Computed values

crystal & space group & functional & remark & ΔHf [eV atom⁻¹] & experiment \\
\hline
Zr₂PSeS & P2/m & optPBE-vdW & - & -1.5 & - \\
LaZr₅Al₄ & P4/mmm & PET-OMat-S (machine-learned potential) & - & -0.3 & - \\
GaAl₅ & P6̄m2 & OFR2 & doubtful: it includes the strain energy of another functional's geometry & 0.1 & - \\
SrB₂C₂ & I4/mcm & PET-MAD-S 1.6 (machine-learned potential) & - & -0.4 & - \\
Au₂CuIn₂Sn & R3m & HSE06 & - & -0.1 & - \\
In₂AlNAs₂ & P3m1 & PET-OMAD-S (machine-learned potential) & - & -0.1 & - \\
MgY₃O & Pm3̄m & PBEsol & - & -1.3 & - \\
ZrPt₅ & Cmmm & MS-B86bl & doubtful: it includes the strain energy of another functional's geometry & -0.7 & - \\
Ti₃Zr & Pmm2 & HSE06 & doubtful: it includes the strain energy of another functional's geometry & 0.1 & - \\
Cu2Si & P4/nmm & LDA & doubtful: it includes the strain energy of another functional's geometry & 0.0 & - \\
Pb₄CdSe₅ & I4/m & HSE06 & - & -0.6 & - \\
CdGaAsSe & R3m & LDA & - & -0.4 & - \\
Ga₃Al₂Bi₃Sb₂ & C2 & PBEsol+D3 & doubtful: it includes the strain energy of another functional's geometry & 0.0 & - \\
HfTaGaC & P3̄m1 & PBEsol & - & -0.7 & - \\
MgHgS2 & R-3m & PET-MAD-S 1.6+D3(BJ) (machine-learned potential) & - & -1.0 & - \\
CaPtGeH & P4/nmm & HSE06 & doubtful: it includes the strain energy of another functional's geometry & -0.7 & - \\
calcium hafnate (CaHfO₃) & R3c & PBEsol & doubtful: two programs disagree under PBEsol & -3.4 & CaHfO3 (Pnma): formation enthalpy = -3.755 eV/atom (298 K) \\
HfTa₂O₇ & Pa3̄ & PBEsol & - & -3.0 & - \\
Ba5SSe4 & Immm & AM05 & doubtful: it includes the strain energy of another functional's geometry & -2.0 & - \\
AgCu₇ & P4/mmm & OFR2 & - & 0.0 & - \\
K₂MgGeS₄ & I4̄2m & rev-vdW-DF2 & - & -1.2 & - \\
Ta2VCo2Mo & C2/m & PBEsol & - & -0.2 & - \\
Pb3ZnSe4 & I-42m & MS-B86bl & - & -0.3 & - \\
TiCrRu₅Ir & Amm2 & PET-OMat-S (machine-learned potential) & - & -0.1 & - \\
CrNbWN3 & P3m1 & PBEsol & not the ground state; doubtful & -0.7 & - \\
TlAlS₂ & I4̄m2 & PBEsol & - & -0.8 & - \\
YBiO₂F₂ & P4̄m2 & TM & - & -2.9 & - \\
Cu₂HgCl₂Br₂ & C2 & r2SCAN & - & -0.6 & - \\
Sr₄SeTe₃ & Cmmm & HSE06 & - & -2.0 & - \\
Mg4Zn3In & P4/mmm & r2SCAN & - & -0.1 & - \\
BaCuBi & P6̄m2 & r2SCAN & - & -0.7 & - \\
Zn₂PbSnS₄ & P2/m & rMS-RPBEl & doubtful: it includes the strain energy of another functional's geometry & -0.3 & - \\